{"compound": "β-dialuminium titanium pentaoxide", "system": "substitutional Zn on the Ti site (Zn(Ti)), substitution level 1/6", "method": "r2SCAN", "ΔE_sub [eV]": 9.39}
{"compound": "PbBiSbO6", "space_group": "P312, #149", "method": "r²SCAN-L", "CBM effective mass [m_0]": 0.48}
{"compound": "TiCu2", "space_group": "P6/mmm, #191", "method": "PBEsol", "ΔE_f [eV/atom]": -0.13}
{"compound": "GdPd2Ga2Si", "space_group": "Cmmm", "method": "r2SCAN", "magnetization M [μB/atom]": 1.18}
{"compound": "Ti2Cr2GaS8", "space_group": "Imm2, #44", "system": "neutral Ga-on-Cr antisite (Ga(Cr)), 26 atoms per supercell", "method": "r²SCAN+rVV10", "D(E) averaged from about 0.4 eV below to about 0.4 eV above E_F [states/eV per atom]": 0.115, "spin polarization near the Fermi level [%]": 59.12, "net spin magnetic moment per cell [μB]": 10.9, "highest spin moment of any atom [μB]": 2.799}
{"compound": "CaAl2O4 (calcium monoaluminate)", "space_group": "P2_1/m, #11", "system": "substitutional Sc on the Ca site (Sc(Ca)), substitution level 1/4", "method": "LDA", "remark": "doubtful: it includes the strain energy of another functional's geometry", "ΔE_sub [eV]": 1.61}
{"compound": "FeZn(101)", "space_group": "P4/mmm, #123", "system": "thickness t = 10.5 Å", "method": "HSE06", "remark": "doubtful: the cells may be in different spin or electronic states, so their differences needn't come from the stated change", "D(E) averaged from about 0.2 eV below to about 0.2 eV above E_F [states/eV per atom]": 0.323, "spin polarization near the Fermi level [%]": -18.70, "highest spin moment of any atom [μB]": 3.055}
{"compound": "Ti2RhCuAl8", "space_group": "P4/mmm, #123", "system": "substitutional Hg on the Al site (Hg(Al)) (next to 5 Al, 2 Rh and 2 Ti), substitution level 1/16", "method": "PBEsol", "ΔE_sub [eV]": 0.42}
{"compound": "MoNi3", "space_group": "Pm-3n, #223", "system": "neutral Mo monovacancy (V(Mo)), Ni-rich case, periodic cell with 32 atoms", "method": "r2SCAN", "remark": "doubtful", "defect formation energy [eV]": 2.80}
{"compound": "RbScO2", "system": "(110) thin film, thickness t ≈ 10 Å (ordered-cell indices), Na substitution at the outermost Rb sites", "method": "PBEsol", "electron affinity (EA) [eV]": 1.92}
{"compound": "TiMo2Se6", "space_group": "P3m1", "system": "neutral Se vacancy (site 3 of 6), 36-atom cell", "method": "GFN1-xTB (tight binding)", "remark": "doubtful: it relaxed to a cell whose proportions differ from the given one's by over 8%", "D(E) averaged from about 0.4 eV below to about 0.4 eV above E_F [states/eV per atom]": 0.555}
{"compound": "Y3Sc3RhPbSi", "space_group": "P-6, #174", "method": "optPBE-vdW", "mean atomic volume [Å3/atom]": 24.1}